formula  case  functional  remark  result
amorphous Ga-Zn-O with Ga:Zn = 1:1  Zn atom (bonded to 4 O at 1.85 to 2.10 Å), defect-free, quenched sample 3  r2SCAN with semicore states  such values missed their lab check; a learned potential made the glass  nuclear quadrupole coupling constant C_Q of ⁶⁷Zn 29.0 MHz
amorphous Ga-Zn-O with Ga:Zn = 1:5  Zn atom (bonded to 3 O and 1 H; to 4 O without the defect; 1.72 Å from the defect) at an O vacancy holding one H (charge +1; as H on metal; the missing O was bonded to 1 Ga and 3 Zn; nearest metals Ga at 1.7 Å, Zn at 2.0 Å, Zn at 2.3 Å, Zn at 2.4 Å and Zn at 3.4 Å)  DFT (r2SCAN)  such values missed their lab check; a learned potential made the glass  nuclear quadrupole coupling constant C_Q of ⁶⁷Zn -17.5 MHz; asymmetry parameter η of the electric field gradient tensor 0.63
amorphous In-Zn oxide (In:Zn = 5:1)  Zn atom (bonded to 4 O; 3.98 Å from the defect) at interstitial H (charge -1; as a hydroxyl; nearest metals Zn at 2.2 Å, In at 2.4 Å, In at 2.5 Å, In at 2.7 Å and In at 3.1 Å)  LAK on r2SCAN geometries  such values missed their lab check; a learned potential made the glass; the structure isn't a minimum in HSE06; it may ionize in a larger cell; metals trap two of the electrons, and in HSE06 such forms are almost never as stable as charge +1; includes a lasting rearrangement of the glass  nuclear quadrupole coupling constant C_Q of ⁶⁷Zn 18.6 MHz
amorphous In-Zn-O with In:Zn = 1:5  Zn atom (bonded to 4 O; 3.24 Å from the defect) at an O vacancy holding one H (charge +1; as H on metal; the missing O was bonded to 2 In and 2 Zn; nearest metals Zn at 1.9 Å, In at 2.2 Å, In at 2.4 Å, Zn at 2.7 Å and Zn at 3.6 Å)  DFT (r2SCAN)  such values missed their lab check; a learned potential made the glass  nuclear quadrupole coupling constant C_Q of ⁶⁷Zn -18.4 MHz; asymmetry parameter η of the electric field gradient tensor 0.36
amorphous Ga-Zn-O with Ga:Zn = 5:1  Zn atom (bonded to 4 O; 2.84 Å from the defect) at an O vacancy with one H 2.4 Å away (charge -1; as H on metal; the missing O was bonded to 3 Ga; the metals nearest to the vacant site are Ga at 1.5 Å, Ga at 1.7 Å, Ga at 2.1 Å, Ga at 3.1 Å and Zn at 3.4 Å)  LAK on r2SCAN geometries  such values missed their lab check; a learned potential made the glass; metals trap two of the electrons  nuclear quadrupole coupling constant C_Q of ⁶⁷Zn -17.3 MHz
amorphous InGaZnO4 of low density (4.75 g/cm³)  Zn atom (bonded to 4 O; 2.86 Å from the defect) at an O vacancy holding two H (charge 0; as two H on metals; the missing O was bonded to 1 In and 3 Zn; nearest metals Zn at 1.8 Å, In at 1.9 Å, Zn at 2.0 Å, Zn at 3.2 Å and Zn at 3.2 Å)  HSE06 on r2SCAN geometries  such values missed their lab check; a learned potential made the glass; includes a lasting rearrangement of the glass; the sign means little, as η is near 1  nuclear quadrupole coupling constant C_Q of ⁶⁷Zn -23.1 MHz
amorphous Ga-Zn oxide (Ga:Zn = 2:1)  Zn atom (bonded to 4 O; 3.34 Å from the defect) at an O vacancy holding one H (charge -1; as H on metal; the missing O was bonded to 2 Ga and 1 Zn; nearest metals Ga at 1.8 Å, Ga at 1.9 Å, Ga at 3.1 Å, Ga at 3.1 Å and Zn at 3.3 Å)  DFT (r2SCAN)  such values missed their lab check; a learned potential made the glass; metals trap two of the electrons  nuclear quadrupole coupling constant C_Q of ⁶⁷Zn 13.1 MHz; asymmetry parameter η of the electric field gradient tensor 0.24
amorphous In-Ga-Zn-O (In:Ga:Zn = 2:1:2)  Zn atom (bonded to 4 O; 2.61 Å from the defect) at an O vacancy (charge +2; the missing O was bonded to 2 In and 1 Zn; nearest metals In at 2.3 Å, Zn at 2.6 Å, Zn at 2.8 Å, In at 2.9 Å and Zn at 3.2 Å)  LAK on r2SCAN geometries  such values missed their lab check; a learned potential made the glass; the sign means little, as η is near 1  nuclear quadrupole coupling constant C_Q of ⁶⁷Zn 19.1 MHz
amorphous In-Ga-Zn-O (In:Ga:Zn = 5:1:6)  Zn atom (bonded to 3 O; to 4 O without the defect; 3.95 Å from the defect) at interstitial H (charge -1; as a hydroxyl; nearest metals Zn at 2.6 Å, In at 2.7 Å, Ga at 2.8 Å, In at 2.9 Å and In at 2.9 Å)  LAK on r2SCAN geometries  such values missed their lab check; a learned potential made the glass; it may ionize in a larger cell; metals trap two of the electrons, and in HSE06 such forms are almost never as stable as charge +1  nuclear quadrupole coupling constant C_Q of ⁶⁷Zn 18.4 MHz
amorphous Ga-Zn oxide (Ga:Zn = 1:2)  Zn atom (with a share of the trapped electrons; neighbours O at 1.96, 2.04 and 2.10 Å; nearest metal Ga at 2.44 Å; 3.69 Å from the defect) at interstitial H (charge -1; as a hydroxyl; nearest metals Ga at 2.4 Å, Zn at 2.5 Å, Zn at 2.5 Å, Zn at 2.7 Å and Zn at 2.7 Å)  DFT (r2SCAN)  such values missed their lab check; a learned potential made the glass; metals trap two of the electrons, and in HSE06 such forms are almost never as stable as charge +1; includes a lasting rearrangement of the glass  nuclear quadrupole coupling constant C_Q of ⁶⁷Zn -18.1 MHz; asymmetry parameter η of the electric field gradient tensor 0.18
amorphous In-Ga-Zn-O (In:Ga:Zn = 1:3:6)  Zn atom (bonded to 4 O; 4.00 Å from the defect) at an O vacancy (charge +2; the missing O was bonded to 1 Ga and 2 Zn; nearest metals Zn at 1.8 Å, Ga at 2.4 Å, Zn at 2.5 Å, Zn at 2.7 Å and Ga at 2.8 Å)  DFT (r2SCAN)  such values missed their lab check; a learned potential made the glass; includes a lasting rearrangement of the glass  nuclear quadrupole coupling constant C_Q of ⁶⁷Zn -23.5 MHz; asymmetry parameter η of the electric field gradient tensor 0.73
amorphous In-Ga-Zn-O (In:Ga:Zn = 1:1:2)  Zn atom (bonded to 4 O at 1.90 to 2.06 Å), defect-free, quenched sample 7  r2SCAN with semicore states  such values missed their lab check; a learned potential made the glass  nuclear quadrupole coupling constant C_Q of ⁶⁷Zn 22.2 MHz
amorphous In-Ga-Zn-O (In:Ga:Zn = 2:3:1)  Zn atom (bonded to 4 O at 1.93 to 2.02 Å), defect-free, quenched sample 5  LAK on r2SCAN geometries  such values missed their lab check; a learned potential made the glass  nuclear quadrupole coupling constant C_Q of ⁶⁷Zn -11.1 MHz
amorphous In-Ga-Zn-O (In:Ga:Zn = 1:1:4)  Zn atom (bonded to 4 O; 2.68 Å from the defect) at an O vacancy with one H 3.6 Å away (charge -1; as H on metal; the missing O was bonded to 2 In and 2 Zn; the metals nearest to the vacant site are In at 1.8 Å, In at 2.1 Å, Zn at 2.3 Å, Zn at 2.4 Å and In at 3.5 Å)  LAK on r2SCAN geometries  such values missed their lab check; a learned potential made the glass; it may ionize in a larger cell; metals trap two of the electrons, and in HSE06 such forms are almost never as stable as charge +1; the sign means little, as η is near 1  nuclear quadrupole coupling constant C_Q of ⁶⁷Zn -20.3 MHz
amorphous In-Ga-Zn-O (In:Ga:Zn = 1:3:2)  Zn atom (bonded to 4 O; 3.36 Å from the defect) at interstitial H (charge -1; as H on metal; nearest metals Zn at 1.8 Å, In at 2.0 Å, Zn at 2.6 Å, Ga at 2.8 Å and Ga at 2.9 Å)  DFT (r2SCAN)  such values missed their lab check; a learned potential made the glass; usually not the lowest form at this charge  nuclear quadrupole coupling constant C_Q of ⁶⁷Zn 50.9 MHz; asymmetry parameter η of the electric field gradient tensor 0.06
amorphous In-Zn-O with In:Zn = 1:3  Zn atom (bonded to 3 O; to 4 O without the defect; 1.80 Å from the defect) at an O vacancy holding one H (charge -1; as H on metal; the missing O was bonded to 3 In and 1 Zn; nearest metals Zn at 1.8 Å, In at 1.9 Å, Zn at 2.0 Å, In at 2.8 Å and In at 3.7 Å)  HSE06 on r2SCAN geometries  such values missed their lab check; a learned potential made the glass; it may ionize in a larger cell; metals trap two of the electrons, and in HSE06 such forms are almost never as stable as charge +1; includes a lasting rearrangement of the glass  nuclear quadrupole coupling constant C_Q of ⁶⁷Zn 20.2 MHz
amorphous In-Zn-O with In:Zn = 1:1  Zn atom (with a share of the trapped electrons; neighbours O at 1.87, 1.94 and 2.05 Å; nearest metal In at 2.71 Å; 2.23 Å from the defect) at an O vacancy (charge 0; the missing O was bonded to 1 In and 3 Zn; nearest metals In at 1.5 Å, Zn at 1.9 Å, Zn at 2.2 Å, Zn at 2.9 Å and Zn at 3.3 Å)  HSE06 on r2SCAN geometries  such values missed their lab check; a learned potential made the glass  nuclear quadrupole coupling constant C_Q of ⁶⁷Zn -31.2 MHz; asymmetry parameter η of the electric field gradient tensor 0.51
amorphous In-Zn-O with In:Zn = 2:1  Zn atom (bonded to 5 O; to 4 O without the defect; 2.64 Å from the defect) at interstitial H (charge -1; as a hydroxyl; nearest metals Zn at 2.4 Å, In at 2.5 Å, Zn at 2.6 Å, In at 2.8 Å and In at 3.1 Å)  LAK on r2SCAN geometries  such values missed their lab check; a learned potential made the glass; metals trap two of the electrons, and in HSE06 such forms are almost never as stable as charge +1; includes a lasting rearrangement of the glass  nuclear quadrupole coupling constant C_Q of ⁶⁷Zn 22.7 MHz
amorphous In-Ga-Zn-O (In:Ga:Zn = 2:1:3)  Zn atom (bonded to 4 O; to 5 O without the defect; 3.91 Å from the defect) at an O vacancy holding two H (charge 0; as two H on metals; the missing O was bonded to 1 Ga and 3 Zn; nearest metals Zn at 1.9 Å, Zn at 2.0 Å, Zn at 2.5 Å, Ga at 3.2 Å and Zn at 3.3 Å)  DFT (r2SCAN)  such values missed their lab check; a learned potential made the glass  nuclear quadrupole coupling constant C_Q of ⁶⁷Zn 24.1 MHz; asymmetry parameter η of the electric field gradient tensor 0.67
amorphous In-Zn oxide (In:Zn = 1:2)  Zn atom (neighbours O at 1.92, 1.95 and 1.99 Å; H at 1.63 Å; nearest metal Zn at 2.80 Å; 1.63 Å from the defect) at an O vacancy holding one H (charge -1; as H on metal; the missing O was bonded to 4 Zn; nearest metals Zn at 1.8 Å, Zn at 1.8 Å, Zn at 2.0 Å, Zn at 2.1 Å and Zn at 2.9 Å)  HSE06 on r2SCAN geometries  such values missed their lab check; a learned potential made the glass; it may ionize in a larger cell; metals trap two of the electrons, and in HSE06 such forms are almost never as stable as charge +1; the sign means little, as η is near 1  nuclear quadrupole coupling constant C_Q of ⁶⁷Zn -10.5 MHz; asymmetry parameter η of the electric field gradient tensor 1
amorphous In-Ga-Zn-O (In:Ga:Zn = 4:1:1)  Zn atom (bonded to 5 O; 3.94 Å from the defect) at interstitial H (charge -1; as H on metal; nearest metals Ga at 1.6 Å, In at 2.0 Å, In at 3.1 Å, In at 3.3 Å and In at 3.4 Å)  HSE06 on r2SCAN geometries  such values missed their lab check; a learned potential made the glass; usually not the lowest form at this charge; includes a lasting rearrangement of the glass  nuclear quadrupole coupling constant C_Q of ⁶⁷Zn 16.7 MHz
amorphous In-Ga-Zn-O (In:Ga:Zn = 3:2:1)  Zn atom (bonded to 4 O; to 5 O without the defect; 2.43 Å from the defect) at interstitial H (charge +1; as a hydroxyl; nearest metals Zn at 2.4 Å, Ga at 2.5 Å, Zn at 2.5 Å, In at 2.9 Å and In at 3.1 Å)  HSE06 on r2SCAN geometries  such values missed their lab check; a learned potential made the glass  nuclear quadrupole coupling constant C_Q of ⁶⁷Zn 34.0 MHz